Simulation summary

Crystal, Space group, System, Theory, Optical constant n at 2000 nm, Optical anisotropy Δn (2000 nm)
PdNa₂Se₂, Cmc2₁, "gap: own, wavelength: 2000, thickness: 500", "r2SCAN with independent particles and r2SCAN's gap, at 2000 nm", 2.94, 0.906
LiAsSe₂, Cc, "gap: own, wavelength: 2000, thickness: 500", "r2SCAN with independent particles and r2SCAN's gap, at 2000 nm", 3.35, 0.561